First-principles data

rev-vdW-DF2 run on O-precovered Ir(111) (3.9 O per nm²) with adsorbed CHC, supercell area of 1.03 nm² finished: minimum bond length from adsorbed-species carbon to surface iridium = 1.91 angstrom, carbon–carbon bond length in the adsorbate = 1.35 angstrom, C–H bond distance in the adsorbate = 1.09 angstrom
rev-vdW-DF2 run on HCHO adsorbed on the Al/Ir-terminated IrAl(110) surface finished: minimum bond length from adsorbed-species carbon to surface iridium = 2.14 angstrom, minimum bond length from adsorbed-species oxygen to surface aluminum = 1.85 angstrom, minimum bond length from adsorbed-species oxygen to surface iridium = 2.26 angstrom, C–H bond distance in the adsorbate = 1.10 angstrom, C–O bond distance in the adsorbate = 1.45 angstrom
rev-vdW-DF2 run on SiICH2CHCH2 on the Si-terminated IrSi(011) surface (axes b < a < c) finished: minimum bond length from adsorbed-species carbon to surface iridium = 2.19 angstrom, minimum bond length from adsorbed-species carbon to surface silicon = 1.92 angstrom, minimum bond length from adsorbed-species silicon to surface iridium = 2.33 angstrom, minimum bond length from adsorbed-species iodine to surface silicon = 2.83 angstrom, longest C-C bond length in the adsorbate = 1.54 angstrom, C–Si bond distance in the adsorbate = 1.90 angstrom